Q: What does MACE-MPA-0 (machine-learned potential) give for Bi1 Sb3 Y4 (space group Cmmm)?
A: The G_VRH is 33.69 GPa, the modulus of elasticity (Hill average) is 84.30 GPa, the Voigt-Reuss-Hill Poisson ratio ν_VRH is 0.251, the longitudinal wave speed c_L in a polycrystal is 4.004 km s⁻¹, the isotropic aggregate V_S is 2.308 km s⁻¹ and the Debye characteristic temperature from elastic data is 244.2 K.

Q: What does DFT (PBEsol) give for Hg1 Na2 Se4 Sn1 (space group I4̄2m)?
A: The G_VRH is 10.23 GPa, the modulus of elasticity (Hill average) is 27.28 GPa, the c11 is 35.33 GPa, the c12 is 27.76 GPa and the c13 is 12.53 GPa.

Task: estimate the PET-OMat-S (machine-learned potential) result for Ag1 In1 Ni2 Sb1 (space group P3m1).
Answer: G_VRH 39.49 GPa, modulus of elasticity (Hill average) 104.9 GPa, c11 159.7 GPa, c12 92.89 GPa, c13 65.16 GPa and c33 152.7 GPa

Q: What does SevenNet-l3i5 (machine-learned potential) give for CoPdSi (space group P63/mmc)?
A: The G_VRH is 48.16 GPa, the modulus of elasticity (Hill average) is 134.6 GPa, the c11 is 301.9 GPa, the c12 is 228.4 GPa, the c13 is 157.0 GPa and the c33 is 291.2 GPa.

Q: What does SevenNet-0 (machine-learned potential) give for Co5 Cu1 Ti6 (space group Cmmm)?
A: The G_VRH is 22.19 GPa, the modulus of elasticity (Hill average) is 63.54 GPa, the Voigt-Reuss-Hill Poisson ratio ν_VRH is 0.432, the longitudinal wave speed c_L in a polycrystal is 5.252 km s⁻¹, the isotropic aggregate V_S is 1.820 km s⁻¹ and the Debye characteristic temperature from elastic data is 259.8 K.

Q: What does AM05 give for CsLi2Cl3 (space group P-4m2)?
A: The G_VRH is 9.57 GPa, the modulus of elasticity (Hill average) is 24.63 GPa, the c11 is 35.53 GPa, the c12 is 8.97 GPa and the c13 is 15.33 GPa.

Q: What does MACE-MPA-0 (machine-learned potential) give for Pt5 Sn2 (space group P4/mmm)?
A: The G_VRH is 46.02 GPa, the modulus of elasticity (Hill average) is 125.8 GPa, the c11 is 208.4 GPa, the c12 is 143.4 GPa, the c13 is 134.1 GPa and the c33 is 187.3 GPa.

Q: What does PET-MAD-S 1.6 (machine-learned potential) give for As1 Ga4 In3 P6 (space group Cm)?
A: The G_VRH is 39.75 GPa, the modulus of elasticity (Hill average) is 100.1 GPa, the Voigt-Reuss-Hill Poisson ratio ν_VRH is 0.259, the Vickers hardness predicted by an empirical model is 6.003 GPa, the longitudinal wave speed c_L in a polycrystal is 5.159 km s⁻¹ and the isotropic aggregate V_S is 2.944 km s⁻¹.

Q: What does DFT (PBEsol) give for K2SiBr6 (space group I4/m)?
A: The G_VRH is 4.93 GPa, the modulus of elasticity (Hill average) is 13.19 GPa, the c11 is 23.78 GPa, the c12 is 5.01 GPa and the c13 is 11.41 GPa.

Task: estimate the PET-OMat-S (machine-learned potential) result for Al2 Cd4 Sr3 (space group C2/m) (fixed Sr₃Al₂Sn₄ cell).
Answer: G_VRH 15.36 GPa, modulus of elasticity (Hill average) 39.03 GPa, Voigt-Reuss-Hill Poisson ratio ν_VRH 0.270, longitudinal wave speed c_L in a polycrystal 3.224 km s⁻¹, isotropic aggregate V_S 1.808 km s⁻¹ and Debye characteristic temperature from elastic data 192.6 K

Task: estimate the PET-MAD-S 1.6 (machine-learned potential) result for As4 B2 Ga1 In1 (space group Cm).
Answer: G_VRH 57.89 GPa, modulus of elasticity (Hill average) 142.3 GPa, Voigt-Reuss-Hill Poisson ratio ν_VRH 0.229, Vickers hardness predicted by an empirical model 8.742 GPa, longitudinal wave speed c_L in a polycrystal 5.436 km s⁻¹ and isotropic aggregate V_S 3.223 km s⁻¹

Q: What does SevenNet-l3i5+D3(BJ) (machine-learned potential) give for Na1 O6 Sc1 Sn2 (space group R3)?
A: The G_VRH is 67.12 GPa, the modulus of elasticity (Hill average) is 173.9 GPa, the c11 is 247.4 GPa, the c12 is 116.3 GPa, the c13 is 89.37 GPa and the c33 is 201.4 GPa.

Q: What does PET-OMAD-S (machine-learned potential) give for La4 N5 Zr1 (space group I4/m)?
A: The G_VRH is 33.55 GPa, the modulus of elasticity (Hill average) is 93.35 GPa, the c11 is 175.8 GPa, the c12 is 127.3 GPa, the c13 is 122.5 GPa and the c33 is 189.3 GPa.

Q: What does MACE-MPA-0 (machine-learned potential) give for half-Heusler LiInGe (space group F-43m)?
A: The G_VRH is 21.71 GPa, the modulus of elasticity (Hill average) is 55.79 GPa, the c11 is 67.58 GPa, the c12 is 30.97 GPa, the c44 is 24.33 GPa and the Voigt-Reuss-Hill Poisson ratio ν_VRH is 0.285.

Task: estimate the PET-OMAD-S (machine-learned potential) result for MoGe2 (space group P6222).
Answer: G_VRH 107.4 GPa, modulus of elasticity (Hill average) 266.9 GPa, c11 303.5 GPa, c12 78.64 GPa, c13 116.0 GPa and c33 334.6 GPa

Task: estimate the PET-MAD-S 1.6 (machine-learned potential) result for As3 Bi1 Ca3 Mg6 Sb2 (space group P31m).
Answer: G_VRH 30.03 GPa, modulus of elasticity (Hill average) 73.43 GPa, c11 85.75 GPa, c12 31.29 GPa, c13 22.27 GPa and c33 76.02 GPa

Task: estimate the vdW-DF2 result for Cd1 Ga1 Sb1 Se1 (space group R3m).
Answer: G_VRH 18.09 GPa, modulus of elasticity (Hill average) 46.26 GPa, c11 61.49 GPa, c12 21.59 GPa, c13 18.95 GPa and c33 72.37 GPa

Task: estimate the DFT (PBEsol) result for BaFeSeO6 (space group P312) (on the lattice of BaFeTeO6).
Answer: G_VRH 43.43 GPa, modulus of elasticity (Hill average) 109.6 GPa, c11 187.9 GPa, c12 64.04 GPa, c13 30.93 GPa and c33 103.6 GPa

Q: What does DFT (PBEsol) give for Ag1 Mg1 P1 (space group P4/nmm)?
A: The G_VRH is 36.00 GPa, the modulus of elasticity (Hill average) is 95.05 GPa, the c11 is 138.6 GPa, the c12 is 45.57 GPa, the c13 is 71.74 GPa and the c33 is 141.8 GPa.

Task: estimate the rev-vdW-DF2 result for LuSeCl (space group Pmmn).
Answer: G_VRH 15.84 GPa, modulus of elasticity (Hill average) 40.03 GPa and Voigt-Reuss-Hill Poisson ratio ν_VRH 0.263

Task: estimate the SevenNet-l3i5 (machine-learned potential) result for Co1 Ir2 Si4 (space group C2/m).
Answer: G_VRH 61.87 GPa, modulus of elasticity (Hill average) 165.6 GPa, Voigt-Reuss-Hill Poisson ratio ν_VRH 0.338, longitudinal wave speed c_L in a polycrystal 5.181 km s⁻¹, isotropic aggregate V_S 2.562 km s⁻¹ and Debye characteristic temperature from elastic data 355.4 K

Task: estimate the PET-MAD-S 1.6 (machine-learned potential) result for ZrTl6 (space group Fm-3m).
Answer: G_VRH 22.02 GPa, modulus of elasticity (Hill average) 57.11 GPa, c11 68.11 GPa, c12 36.16 GPa, c44 27.31 GPa and Voigt-Reuss-Hill Poisson ratio ν_VRH 0.297

Task: estimate the PET-OMat-S (machine-learned potential) result for Co4 Pd1 (space group I4/mmm).
Answer: G_VRH 88.17 GPa, modulus of elasticity (Hill average) 223.6 GPa, c11 302.2 GPa, c12 58.44 GPa, c13 127.9 GPa and c33 215.9 GPa

Task: estimate the DFT-LDA result for Li1 Rh1 Sn1 Ti1 (space group F4̄3m).
Answer: G_VRH 69.21 GPa, modulus of elasticity (Hill average) 180.2 GPa, c11 208.8 GPa, c12 122.7 GPa and c44 95.18 GPa

Q: What does PET-OMat-S (machine-learned potential) give for Bi1 Ir1 Sb1 Zr6 (space group P6̄2m)?
A: The G_VRH is 48.50 GPa, the modulus of elasticity (Hill average) is 126.6 GPa, the largest normal-mode wavenumber at the simulation cell's Brillouin-zone center is 218.2 cm-1, the relative energy E_rel (reference: P6̄ ordering) is 0.565 meV/atom, the Voigt-Reuss-Hill Poisson ratio ν_VRH is 0.305 and the longitudinal wave speed c_L in a polycrystal is 4.434 km s⁻¹.

Task: estimate the r2SCAN meta-GGA result for gallium antimonate (GaSbO₄) (space group Pnc2).
Answer: G_VRH 107.1 GPa, modulus of elasticity (Hill average) 275.8 GPa, Voigt-Reuss-Hill Poisson ratio ν_VRH 0.287, longitudinal wave speed c_L in a polycrystal 7.340 km s⁻¹ and isotropic aggregate V_S 4.010 km s⁻¹

Q: What does SevenNet-l3i5 (machine-learned potential) give for Au1 Pt5 (space group P6̄2m)?
A: The G_VRH is 48.03 GPa, the modulus of elasticity (Hill average) is 133.3 GPa, the c11 is 265.4 GPa, the c12 is 169.9 GPa, the c13 is 155.6 GPa and the c33 is 295.4 GPa.

Task: estimate the PET-MAD-S 1.6 (machine-learned potential) result for Al1 Au1 V2 (space group I4/mmm).
Answer: G_VRH 78.55 GPa, modulus of elasticity (Hill average) 203.9 GPa, c11 224.1 GPa, c12 178.8 GPa, c13 99.01 GPa and c33 312.3 GPa

Q: What does DFT (PBEsol) give for Ba2 Cd1 S3 (space group P3̄m1)?
A: The G_VRH is 16.51 GPa, the modulus of elasticity (Hill average) is 45.00 GPa, the c11 is 71.96 GPa, the c12 is 52.22 GPa and the c13 is 41.72 GPa.

Q: What does PET-OMAD-S (machine-learned potential) give for Hf1 P2 Sb2 Zr3 (space group P3m1)?
A: The G_VRH is 69.61 GPa, the modulus of elasticity (Hill average) is 174.5 GPa, the c11 is 175.2 GPa, the c12 is 73.38 GPa, the c13 is 93.81 GPa and the c33 is 196.2 GPa.

Q: What does DFT (PBEsol) give for In1 N4 Sc2 Y1 (space group Pmmm)?
A: The G_VRH is 118.1 GPa, the modulus of elasticity (Hill average) is 293.7 GPa, the Voigt-Reuss-Hill Poisson ratio ν_VRH is 0.243, the longitudinal wave speed c_L in a polycrystal is 7.706 km s⁻¹ and the isotropic aggregate V_S is 4.487 km s⁻¹.

Task: estimate the PET-OMat-S (machine-learned potential) result for HfPdAu (space group I4mm).
Answer: G_VRH 57.43 GPa, modulus of elasticity (Hill average) 153.7 GPa, c11 193.4 GPa, c12 154.7 GPa, c13 112.1 GPa and c33 282.6 GPa